First-principles data

According to r2SCAN + spin-orbit coupling, FeIrZn in Cmcm has a m_orb(Fe) for M ∥ [3 −1 0] of 0.094 Bohr magnetons, a m_orb(Ir) for M ∥ [3 −1 0] of -0.010 Bohr magnetons and an Ir orbital magnetic moment (spin quantization axis along c) of 0.003 Bohr magnetons.